## cyclo[C(CH2CH3)CHCH(O)CHCHCH] adsorbed on Mo(111)
rev-vdW-DF2 results
net Bader charge of the adsorbate: -1.79 e
adsorption-induced work function shift Δφ for a surface area of 1.2 nm² per adsorbate: -0.55 eV
largest harmonic frequency of the adsorbed species: 3037 1/cm

## O2 on H-covered Ru(0001) (θ_H = 1 ML, fcc hollows), molecular adsorption, coverage 0.99 nm⁻²
r²SCAN+rVV10 results
remark: at best metastable, as a reacted form is lower in r2SCAN+rVV10; a bond of the surface opens
net Bader charge of the adsorbate: -0.84 e
change in surface work function due to the adsorbate: 0.27 eV
absolute value of the Hirshfeld magnetic moment on the adsorbate: 0.00 Bohr magnetons

## Al(acac)3 adsorbed on α-cristobalite SiO2(101) with 4.9 single silanols per nm², molecular adsorption, coverage 0.61 nm⁻²
r²SCAN+rVV10 results
net Bader charge of the adsorbate: 0.07 e
vacuum-level change caused by the adsorbate: -0.83 eV

## atomic Cl adsorbed on Si-terminated NiSi2(111) precovered with 3.3 (EtCp) per nm², slab area 1.54 × 10⁻¹⁴ cm² per cell
rev-vdW-DF2 results
remark: the layer rearranges into a lower form than its reference; the search may have missed a lower arrangement of the layer
net Bader charge of the adsorbate: -0.73 e
ΔΦ (after minus before adsorption): 0.10 eV
largest harmonic frequency of the adsorbed species: 288 1/cm

## Mo(NMe2)4 adsorbed on bare θ-TaN(0001), ending in Ta, molecular adsorption, coverage 1.12 nm⁻²
r²SCAN+rVV10 results
remark: the program warned about an electronic state; partly dissociated, with a bond stretched by over 18%; the surface is metastable, as it has a lower form; at best metastable, as a reacted form is lower in r2SCAN+rVV10
net Bader charge of the adsorbate: -1.58 e
change in surface work function due to the adsorbate: -2.18 eV

## SiI4 on clean Ge(100)-p(2×2) with buckled dimers, molecular adsorption, coverage 0.78 nm⁻²
r²SCAN+rVV10 results
remark: partly dissociated, with a bond stretched by over 18%; at best metastable, as a reacted form is lower in r2SCAN+rVV10
net Bader charge of the adsorbate: -0.62 e
vacuum-level change caused by the adsorbate: 0.28 eV

## TiNI3 adsorbed on N/Ti-terminated TiN(100)
rev-vdW-DF2 results
net Bader charge of the adsorbate: -1.13 e
adsorption-induced work function shift Δφ for a surface area of 1.07 nm² per adsorbate: 1.59 eV
largest harmonic frequency of the adsorbed species: 782 1/cm

## benzaldehyde adsorbed on β-Si3N4(0001) with 6.0 NH2 and 6.0 NH per nm², coverage 0.67 per nm², intact
r²SCAN+rVV10 results
net Bader charge of the adsorbate: -0.02 e
vacuum-level change caused by the adsorbate: -0.07 eV

## CH3CH2CHC on Al-terminated γ-TiAl(110)
rev-vdW-DF2 results
net Bader charge of the adsorbate: -2.02 e
adsorption-induced work function shift Δφ for a surface area of 1.37 nm² per adsorbate: -0.12 eV
largest harmonic frequency of the adsorbed species: 3008 1/cm

## acetone adsorbed on a free monolayer of MoS2, molecular adsorption, coverage 0.72 nm⁻²
r²SCAN+rVV10 results
net Bader charge of the adsorbate: -0.01 e
vacuum-level change caused by the adsorbate: -0.27 eV

## SiH3(NEt2) adsorbed on Si(100)-(2×1), with one H on each dimer atom, molecular adsorption, coverage 0.85 nm⁻²
r²SCAN+rVV10 results
net Bader charge of the adsorbate: -0.01 e
vacuum-level change caused by the adsorbate: -0.26 eV

## Hf(NMe2)4 adsorbed on hydroxylated monoclinic HfO2(001), with 7.6 bridging OH per nm², molecular adsorption, coverage 0.95 nm⁻²
r²SCAN+rVV10 results
remark: at best metastable, as a reacted form is lower in r2SCAN+rVV10
net Bader charge of the adsorbate: 0.12 e
vacuum-level change caused by the adsorbate: -0.57 eV